First-principles data

1. cubic Rh4LaMg [F-43m, cubic]: GGA-PBEsol ΔEf -0.4 eV/atom
2. cubic W3Nb [Fm-3m, cubic]: LAK ΔEf 0.0 eV/atom
3. rhombohedral Al3BAs4 [R3m, rhombohedral]: r²SCAN ΔEf -0.3 eV/atom
4. tetragonal Ga3CuP2Te2 [P-4m2, tetragonal]: BLYP (remark: doubtful: it includes the strain energy of another functional's geometry) ΔEf -0.3 eV/atom
5. monoclinic ZrHf2S2Se2Te2 [C2/m, monoclinic]: rVV10 ΔEf -1.2 eV/atom
6. orthorhombic Hg3MgS3Te [Pmn2_1, orthorhombic]: r2SCAN+SOC ΔEf -0.5 eV/atom
7. rhombohedral Pb4MgS5 [R-3m, rhombohedral]: HSE ΔEf -0.7 eV/atom
8. trigonal ScInRb2S4 [P-3m1, trigonal]: r²SCAN ΔEf -1.6 eV/atom